Computed values

| crystal | system | method | remark | result |
|---|---|---|---|---|
| Ta-doped InGaZnO4 (R3m, 6.25% of Ga sites, 7.7×10²⁰ cm⁻³) | periodically doped crystal, Ga and Zn segregated by layer, neutral dopants, cell held at the pristine r2SCAN size and shape, no spin-orbit interaction | LAK on r²SCAN geometries | not checked against measurements | Fermi velocity relative to that of the undoped band, corrected for supercell zone folding 0.97; spectral weight of the unfolded band at the Fermi surface 96 %; proportion of the band's wavefunction weight on Ta sites at E = EF 1.8 %; projected weight of the undoped band on the atom to be replaced, at the Fermi surface 1.1 % |
| β-Ga2O3 (C2/m) with S on 2.78% of the O sites (1.6×10²¹ cm⁻³) | periodic array of neutral dopants, site beside 3 Ga (1 of them tetrahedral), at the undoped r2SCAN lattice, no spin-orbit coupling | r2SCAN meta-GGA | not checked against measurements | CB group velocity divided by that of the pristine host, corrected for supercell folding and taken at the level one electron per impurity atom would reach 1; retained spectral weight (unfolded conduction band, at the level for 1 electron/dopant) 96 %; S character of the conduction band at the Fermi level corresponding to one electron per dopant 1.7 %; pre-doping CB weight on the replaced atom at EF for 1 e⁻ per dopant 1.5 % |
| β-Ga2O3:Si (C2/m, [Si] = 9.5×10²⁰ cm⁻³, on 2.5% of Ga sites) | uncharged dopants in a regular array, each next to 4 oxygen atoms, r2SCAN lattice as before doping, SOC ignored | r2SCAN meta-GGA | not checked against measurements | Fermi velocity relative to that of the undoped band, corrected for supercell zone folding 0.99; spectral weight of the unfolded band at the Fermi surface 99 %; proportion of the band's wavefunction weight on Si sites at E = EF 0.5 %; projected weight of the undoped band on the atom to be replaced, at the Fermi surface 1.2 % |
| ZnO (P63mc) with Sr on 2.78% of the Zn sites (1.2×10²¹ cm⁻³) | periodic array of neutral dopants, at the undoped r2SCAN lattice, no spin-orbit coupling | LAK on r²SCAN geometries | not checked against measurements | CB group velocity divided by that of the pristine host, corrected for supercell folding and taken at the level one electron per impurity atom would reach 1; retained spectral weight (unfolded conduction band, at the level for 1 electron/dopant) 95 %; Sr character of the conduction band at the Fermi level corresponding to one electron per dopant 0.5 %; pre-doping CB weight on the replaced atom at EF for 1 e⁻ per dopant 1.2 % |
| InGaZnO4 (R3m) containing 3.1×10²¹ cm⁻³ of Sc_In defects (25% of In sites) | periodically doped crystal, Ga and Zn segregated by layer, neutral dopants, cell held at the pristine r2SCAN size and shape, no spin-orbit interaction | LAK on r²SCAN geometries | not checked against measurements | CB group velocity divided by that of the pristine host, corrected for supercell folding and taken at the level one electron per impurity atom would reach 0.95; retained spectral weight (unfolded conduction band, at the level for 1 electron/dopant) 92 %; Sc character of the conduction band at the Fermi level corresponding to one electron per dopant 3.3 %; pre-doping CB weight on the replaced atom at EF for 1 e⁻ per dopant 5.9 % |
| SnO2 (P42/mnm) with a substitutional germanium concentration of 1.1×10²¹ cm⁻³ (4.17% of the tin positions) | periodically repeated neutral dopants, lattice constants fixed at the undoped r2SCAN values, no SOC | HSE06 on r²SCAN geometries | not checked against measurements | CB group velocity divided by that of the pristine host, corrected for supercell folding and taken at the level one electron per impurity atom would reach 1.01; retained spectral weight (unfolded conduction band, at the level for 1 electron/dopant) 99 %; Ge character of the conduction band at the Fermi level corresponding to one electron per dopant 2.4 %; pre-doping CB weight on the replaced atom at EF for 1 e⁻ per dopant 2.3 % |
| SnO2 (P42/mnm) with Cl on 2.08% of the O sites (1.1×10²¹ cm⁻³) | periodic array of neutral dopants, at the undoped r2SCAN lattice, site symmetry mm2, no spin-orbit coupling | LAK on r²SCAN geometries | not checked against measurements; another form is close in energy, and other methods may prefer it | Fermi velocity relative to that of the undoped band, corrected for supercell zone folding 1; spectral weight of the unfolded band at the Fermi surface 97 %; proportion of the band's wavefunction weight on Cl sites at E = EF 1.3 %; projected weight of the undoped band on the atom to be replaced, at the Fermi surface 0.9 % |
| In2O3:W (Ia-3, 6.25% of In sites, [W] = 1.9×10²¹ cm⁻³) | periodically repeated neutral dopants, site with 6 O neighbors and point symmetry 2, r2SCAN lattice constants of the pristine host, no SOC | TASK on r²SCAN geometries | not checked against measurements; another form is close in energy, and other methods may prefer it; the mass is rough, as the band is strongly mixed | Fermi velocity relative to that of the undoped band, corrected for supercell zone folding 0.85 |